Simulation summary

1. In4NP2As in C2: HISS (remark: doubtful: it includes the strain energy of another functional's geometry) energy measured from that of the Pmm2 ordering with an unlike-pair fraction of 29% -29.96 meV atom⁻¹